## tetragonal CdBeS$_{2}$ (I$\bar{4}$2d)
Boltzmann equation in r2SCAN results
share of the lattice thermal conductivity that is tunnelling between modes at 300 K by the Boltzmann equation in r2SCAN: 1.48 %
ratio of the best direction's lattice thermal conductivity to the worst's at 300 K by the Boltzmann equation in r2SCAN: 1.34
lattice thermal conductivity in its worst direction at 300 K by the Boltzmann equation in r2SCAN: 7.29 W/(m K)
mean width of the phonons, as a share of their frequency, at 300 K by the Boltzmann equation in r2SCAN: 1.20 %
mean lattice thermal conductivity at 300 K by the Boltzmann equation in r2SCAN: 8.93 W/(m K)